DFT results

alpha-alumina, Si$_{Al}$-Vac$_{Al}$ complex, charge 0, spin 1, about C1 symmetry, nucleus: O with 3 Al at 1.87 to 1.94 Å, with the most spin, mean of 2 alike / PBEsol on HSE06 geometries / a$_{iso}$(¹⁷O): -13.7 MHz / ¹⁷O anisotropic HFCC A$_{aniso}$ (A∥ = A$_{iso}$ + 2A_aniso): -45.6 MHz / nuclear quadrupole coupling constant of ¹⁷O: -8.72 MHz / net spin within the atom's Voronoi cell: 0.592 electrons
IGZO (space group No. 10), Sn$_{In}$-Zn$_{Ga}$ complex, Ga and Zn ordered in rows, charge +1, spin 1/2, on the In site with 6 O at a mean 2.19 Å, about Cs symmetry, nucleus: O with 1 Zn at 2.00 Å and 3 In at 2.16 to 2.17 Å, 2.89 Å from the atom with the most spin, mean of 2 alike / r2SCAN on HSE06 geometries (remark: in a test radical the isotropic part was over 25% off the all-electron value) / a$_{iso}$(¹⁷O): -7.84 MHz / ¹⁷O anisotropic HFCC A$_{aniso}$ (A∥ = A$_{iso}$ + 2A_aniso): -8.17 MHz
quartz (silica) (space group No. 154), point defect Cu$_{Si}$, charge +1, spin 2, about C2 symmetry, nucleus: O with 1 Si at 1.69 Å and 1 Cu at 1.98 Å, 1.98 Å from the atom with the most spin, mean of 2 alike / DD-PBE0 on HSE06 geometries (remark: a lower, rearranged state exists) / a$_{iso}$(¹⁷O): -20.7 MHz / ¹⁷O anisotropic HFCC A$_{aniso}$ (A∥ = A$_{iso}$ + 2A_aniso): -33.4 MHz / nuclear quadrupole coupling constant of ¹⁷O: -15.0 MHz / net spin within the atom's Voronoi cell: 0.951 electrons
m-hafnium oxide, Al$_{Hf}$-H$_{i}$ complex, charge -1, spin 1/2, about C1 symmetry, nucleus: O with 4 Hf at 2.13 to 2.24 Å, 3.87 Å from the atom with the most spin / PBEsol on HSE06 geometries (remark: this charge is never the stable one) / a$_{iso}$(¹⁷O): -0.44 MHz / ¹⁷O anisotropic HFCC A$_{aniso}$ (A∥ = A$_{iso}$ + 2A_aniso): -3.43 MHz / nuclear quadrupole coupling constant of ¹⁷O: -0.80 MHz / net spin within the atom's Voronoi cell: 0.043 electrons